First-principles data

## Cu1 Li1 S1 (space group P6₃/mmc), biaxially strained by +1% in the (0001) plane
PBE+D3 results
hole mass (harmonic mean over directions): 0.295 m_e
energy relative to the unstrained cell: 2.242 meV/atom
mean in-plane stress, positive in tension: 2.441 GPa

## In3Ga5N4As4 (space group P3m1)
PET-MAD-S 1.6 (machine-learned potential) results
elastic constant C44: 36.02 GPa

## BiSc6AlN8 (space group Pmm2)
DFT (PBE) results
formation energy: -1.36 eV/atom

## Ag1 Cs2 O4 V1 (space group Cmc2₁)
PBE+U results
largest spin moment on one atom: 0.000 μB